Compound, Symmetry, Case, Functional, Work function φ [eV], experiment
SrIrIn₄, Pmma, (012) surface, r2SCAN meta-GGA, 3.84, -
AcRhSi₃, I4mm, (110) surface, r2SCAN meta-GGA, 3.75, -
KAlSi, P4/nmm, (001) surface, r2SCAN meta-GGA, 1.46, -
CrB-type tantalum monoboride, -, (131) surface, r2SCAN meta-GGA, 3.72, TaB (Cmcm): work function 2.9 eV
Cs₆NaPb₅Br₁₈, P1̄, (2̄12) surface, r2SCAN+rVV10, 6.45, -
KIrTe₃, P2₁/m, (201) surface, r2SCAN+rVV10, 4.23, -
TiV₂N₃, C2/m, (131) surface, r2SCAN meta-GGA, 3.11, -
ZrNiGe, Pnma, "(210) surface, spin-unpolarized", r2SCAN+rVV10, 4.33, -
Ti₄C₃N, R3̄m, (011̄8) surface, r2SCAN meta-GGA, 3.88, -
Nb₃Mo₃Hg, P4/nmm, (001) surface, r2SCAN meta-GGA, 4.26, -
Rh₂As, Fm3̄m, (210) surface, r2SCAN+rVV10, 4.92, -
TaOsIr, Pnma, (101) surface, r2SCAN meta-GGA, 4.31, -
MgRh2Ga, Fm-3m, (110) surface, r2SCAN meta-GGA, 4.37, -
CrNiB₃, Cmcm, (150) surface, r2SCAN meta-GGA, 4.93, -
Ta₃NbW₂Re₄, I4/mmm, (100) surface, r2SCAN meta-GGA, 4.78, -
V₂ZnN, Cmcm, (001) surface, GGA-PBEsol, 4.24, -
HfTa₂Hg, P4/nmm, (001) surface, r2SCAN meta-GGA, 4.28, -
NaCu₅Cd₂Ga₄, P4/mbm, (101) surface, r2SCAN meta-GGA, 4.25, -
dimolybdenum phosphide (Mo₂P), Pnma, (210) surface, r2SCAN meta-GGA, 4.65, -
BaPd2Sn, Pnma, (110) surface, r2SCAN meta-GGA, 3.24, -
La₂CuTe, R3̄m, (101̄7) surface, r2SCAN meta-GGA, 3.35, -
TiBeGa, P6₃/mmc, (112̄8) surface, r2SCAN meta-GGA, 4.20, -
Cu₂Te₃, Pmma, (100) surface, r2SCAN meta-GGA, 4.69, -
W2Be3Si, Cmcm, (130) surface, r2SCAN meta-GGA, 4.77, -
TiHg₂, I4/mmm, (105) surface, r2SCAN meta-GGA, 4.20, -
La5NSe4, P-1, (103) surface, r2SCAN meta-GGA, 2.22, -
Ti₉Au₂Si₂C₆, R3̄m, (0001) surface, r2SCAN meta-GGA, 3.63, -
LuPa₃N₄, Cmmm, (021) surface, r2SCAN meta-GGA, 2.30, -
Ti₂MnFe, Fm3̄m, (111) surface, r2SCAN meta-GGA, 3.68, -
LaIr₂Ga₂, P4/nmm, (101) surface, r2SCAN meta-GGA, 3.29, -
NiTlBi2, Pnma, "(103) surface, no spin", r2SCAN meta-GGA, 3.78, -
Ti2Au, I4/mmm, (105) surface, r2SCAN meta-GGA, 4.03, -